Simulation summary

formula, system, functional, remark, closest approach of the molecule's Zr to any surface O atom [angstrom], closest approach of the molecule's Cl to any surface Hf atom [angstrom], closest approach of the molecule's Cl to any surface H atom [angstrom], largest Zr-Cl bond stretch on adsorption [%], net molecular charge in the adsorbed state (Bader partitioning) [e]
a-HfO2 (6.7 OH/nm²), "ZrCl4 adsorbed, cell footprint 1.19 nm²", r2SCAN+rVV10, includes a surface proton's move; one patch of a glass that a learned potential made, 1.94, 2.62, 2.07, 14, -0.19